orthorhombic CaGeN$_2$ in #33 was studied in r²SCAN, where its enthalpy of formation equals -0.79 eV/atom.
Within r²SCAN, monoclinic AsNaS$_2$ in #15 is found to have an enthalpy of formation of -0.70 eV/atom.